DFT results

amorphous InGaZnO<sub>4</sub> quenched at 270 K/ps, O atom (bonded to 1 In, 2 Ga and 1 Zn at 1.91 to 2.20 Å), quenched, defect-free, sample ID 1
functional: HSE06 on r²SCAN geometries
remark: such values missed their lab check; a learned potential made the glass
NQCC C_Q for ¹⁷O: 0.95 MHz

amorphous In-Ga-Zn-O (In:Ga:Zn = 2:3:1), In atom (bonded to 6 O; 3.18 Å from the defect) at an O vacancy holding one H (charge -1; as H on metal; the missing O was bonded to 1 In and 2 Ga; nearest metals Ga at 1.8 Å, Ga at 1.8 Å, In at 2.1 Å, Ga at 3.6 Å and Ga at 3.6 Å)
functional: r²SCAN
remark: not checked against measurements; a learned potential made the glass; it may ionize in a larger cell; metals trap two of the electrons, and in HSE06 such forms are almost never as stable as charge +1; without the cell's charged background, about 0.2 eV higher per unit of positive charge; with the core hole its sign may differ
initial-state In 1s core-level shift (CLS) from the mean In binding energy in the defect-free film: -0.45 eV
In 1s BE shift (initial state only, same atom, defective minus pristine): 0.01 eV